bare Cu(111) surface, H2 adsorbed on a full inhibitor layer of ethanol (bound by EtOH → C2H5O* + ½ H2; 4.7 per nm²), A = 1.48 nm², P = 10 Pa; transition-state theory on optB88-vdW//r2SCAN+rVV10 (remark: r2SCAN+rVV10 missed its lab check on layers' densities and losses); log10 of the equilibrium fractional coverage by the intact molecule, ignoring reactions (250 °C) -7.0
bare Ru(0001) surface, bis(cyclopentadienyl)ruthenium adsorbed on a full inhibitor layer of butylphosphonic acid (bound by BuPO3H2 → PC4H10O3* + ½ H2; 5.7 per nm²), A = 1.57 nm², P = 10 Pa; transition-state theory on r2SCAN+rVV10 (remark: not checked against measurements; the reference layer relaxed to a lower form; with estimated vibrations); log10 of the equilibrium fractional coverage by the intact molecule, ignoring reactions (250 °C) -6.7
amorphous HfO2 with 6.7 OH per nm², bis(ethylcyclopentadienyl)ruthenium adsorbed on a full inhibitor layer of trimethoxy(propyl)silane (bound by Si(nPr)(OMe)3 + H* → SiC5H13O2* + CH4O; 2.5 per nm²), 1.19 nm² cell, gas at 10 Pa; transition-state theory on ωB97M-V//r2SCAN+rVV10 (remark: not checked against measurements; one patch of a glass that a learned potential made; with estimated vibrations); log10 of the equilibrium fractional coverage by the intact molecule, ignoring reactions (250 °C) -6.7
amorphous Si3N4 with 4.3 NH2 and 4.3 NH per nm², Si3H8 adsorbed, 1.16 nm² cell, gas at 10 Pa; transition-state theory on r2SCAN+rVV10 (remark: not checked against measurements; one patch of a glass that a learned potential made; the slab has a lower form); log10 of the equilibrium fractional coverage by the intact molecule, ignoring reactions (250 °C) -8.0
a-Ta2O5 (4.7 OH/nm²), tricarbonyl(trimethylenemethane)ruthenium adsorbed on a full inhibitor layer of trimethoxy(propyl)silane (bound by Si(nPr)(OMe)3 + H* → SiC5H13O2* + CH4O; 1.6 per nm²), less one molecule per cell,, A = 1.27 nm², P = 10 Pa; transition-state theory on optB88-vdW//r2SCAN+rVV10 (remark: not checked against measurements; one patch of a glass that a learned potential made; the slab has a lower form; with estimated vibrations); log10 of the equilibrium fractional coverage by the intact molecule, ignoring reactions (250 °C) -6.6
model SiOCH: methylated a-SiO2, 2.8 Si-CH3 nm⁻², 1.4 OH nm⁻², (benzene)(1,3-cyclohexadiene)ruthenium adsorbed, A = 1.45 nm², P = 10 Pa; transition-state theory on ωB97M-V//r2SCAN+rVV10 (remark: not checked against measurements; one patch of a glass that a learned potential made; the slab may have a lower form); log10 of the equilibrium fractional coverage by the intact molecule, ignoring reactions (250 °C) -6.3
bare W(110), MoCl5 adsorbed on a full inhibitor layer of methanesulfonic acid (bound by MeSO3H → CH3SO3* + ½ H2; 6.1 per nm²), less one molecule per cell,, 1.48 nm² cell, gas at 10 Pa; transition-state theory on optB88-vdW//r2SCAN+rVV10 (remark: not checked against measurements; with estimated vibrations); log10 of the equilibrium fractional coverage by the intact molecule, ignoring reactions (400 °C) -0.1
bare C54-TiSi2(001), (1,3-cyclohexadiene)(p-cymene)ruthenium adsorbed, 1.57 nm² cell, gas at 10 Pa; transition-state theory on r2SCAN+rVV10 (remark: not checked against measurements; the adsorbed molecule has a nearly broken bond; the slab has a lower form); log10 of the equilibrium fractional coverage by the intact molecule, ignoring reactions (250 °C) 0.0
bare TiN(100) slab, benzaldehyde adsorbed, A = 1.16 nm², P = 10 Pa; transition-state theory on rev-vdW-DF2//r2SCAN+rVV10 (remark: not checked against measurements); log10 of the equilibrium fractional coverage by the intact molecule, ignoring reactions (250 °C) 0.0
bare Pt(111), tricarbonyl(trimethylenemethane)ruthenium adsorbed on a full inhibitor layer of (dimethylamino)trimethylsilane (bound by SiMe3(NMe2) → SiC5H14N* + ½ H2; 1.8 per nm²), less one molecule per cell,, 1.67 nm² cell, gas at 10 Pa; transition-state theory on rev-vdW-DF2//r2SCAN+rVV10 (remark: not checked against measurements; with estimated vibrations); log10 of the equilibrium fractional coverage by the intact molecule, ignoring reactions (250 °C) 0.0
bare Mo(110) surface, MoO2Cl2 adsorbed on a full inhibitor layer of acetylacetone (enol) (bound by Hacac → C5H7O2* + ½ H2; 3.3 per nm²), less one molecule per cell,, A = 1.54 nm², P = 10 Pa; transition-state theory on rev-vdW-DF2//r2SCAN+rVV10 (remark: not checked against measurements; its electronic state is in doubt; with estimated vibrations); log10 of the equilibrium fractional coverage by the intact molecule, ignoring reactions (400 °C) 0.0
Si(100)-(2×1), with one H on each dimer atom, trimethoxy(propyl)silane adsorbed, 1.18 nm² cell, gas at 10 Pa; transition-state theory on HSE06-D3(BJ)//r2SCAN+rVV10 (remark: not checked against measurements); log10 of the equilibrium fractional coverage by the intact molecule, ignoring reactions (250 °C) -8.6
AlN(0001) fully covered by NH2 and NH3 in a 3:1 ratio, one per top Al site, RuO4 adsorbed, A = 1.00 nm², P = 10 Pa; transition-state theory on optB88-vdW//r2SCAN+rVV10 (remark: not checked against measurements; the polar slab has an unscreened field); log10 of the equilibrium fractional coverage by the intact molecule, ignoring reactions (250 °C) -6.7
a-Al2O3 (7.2 OH/nm²), trimethylaluminium adsorbed on a full inhibitor layer of acetic acid (bound by AcOH + OH* → C2H3O2* + H2O; 5.4 per nm²), A = 1.11 nm², P = 10 Pa; transition-state theory on r2SCAN+rVV10 (remark: not checked against measurements; one patch of a glass that a learned potential made; the reference layer relaxed to a lower form; the slab has a lower form; with estimated vibrations); log10 of the equilibrium fractional coverage by the intact molecule, ignoring reactions (250 °C) -1.9
bare Co(0001) surface, isopropoxodimethylaluminium adsorbed, A = 0.84 nm², P = 10 Pa; transition-state theory on optB88-vdW//r2SCAN+rVV10 (remark: not checked against measurements); log10 of the equilibrium fractional coverage by the intact molecule, ignoring reactions (250 °C) 0.0